Calculated properties

## orthorhombic Mn2Ni5Si [#55], neutral Ni on the Mn site (Ni_{Mn}), periodic cell with 32 atoms
DFT-r2SCAN results
N(E) within ~0.4 eV of E_F: 0.531 states/eV per atom
spin polarization near the Fermi level: -19.71 %
cell spin magnetic moment: 36.32 Bohr magnetons
maximum site-projected spin moment: 3.689 Bohr magnetons

## rhombohedral Hf4NbCN4 [#160]
r2SCAN+SOC results
N(E) within ~0.4 eV of E_F: 0.315 states/eV per atom

## tetragonal La8Ir5Ni [#82]
DFT-PBEsol results
N(E) within ~0.4 eV of E_F: 0.532 states/eV per atom

## trigonal ZrPdTe4 [#164], Ti atom occupying a Zr lattice site (Ti_{Zr}), 1/4 substitution
rev-vdW-DF2 results
N(E) within ~0.4 eV of E_F: 0.519 states/eV per atom